La3Ga5TaO14 (space group P321, No. 150), (11-21) slab, O-terminated, with GaO2 beneath by r2SCAN => vacuum work function 4.6 eV
NiRu3Al4 (space group Pmmm, No. 47), (001) slab, RuAl-terminated, with Al beneath by r2SCAN => vacuum work function 4.8 eV
Sc3CuO (space group Cmcm, No. 63), (001) slab, ScCu-terminated, with Sc beneath by r2SCAN => vacuum work function 3.5 eV
Pd5Ga3 (space group Pbam, No. 55), (010) slab, terminated by a half-occupied layer of Pd, with Ga beneath by r2SCAN => vacuum work function 4.6 eV